α-Mg3Bi2; PBE+D3(BJ); V/N 27.1 Å^3/atom
GaVGe2 (P3m1); PET-OMat-S (machine-learned potential); V/N 18.5 Å^3/atom
beta-Sn3N4 (P63/m), +2% biaxial strain in the (11-20) plane; GGA-PBE; computed E_g 0.00 eV [measured: unstrained Sn3N4 (γ, spinel, Fd-3m): band gap = 1.55 eV]
Zn3PAs (Cmme); GGA-PBEsol; cell length a 7.870 Å; unit cell dimension b 8.240 Å; cell parameter along the c axis 5.795 Å; crystallographic density D_x 5.338 g/cc; mean nearest-neighbour (NN) spacing 2.449 Å
Au4PdIn2Sn (Pmm2); GGA-PBE; density of states N(E) averaged over approximately E_F ± 0.2 eV 0.367 states/eV per atom
ordered Mg0.5Zn0.5O (P4/nmm); MACE-MPA-0 (machine-learned potential); ΔE_f -2.13 eV atom⁻¹
SbP2 (P21/m); DFT-LDA; ΔE_f 0.18 eV atom⁻¹
Cd4Sn2SiGeO12 (R-3); RPBE; orientationally averaged effective hole mass (harmonic average) 2.177 m0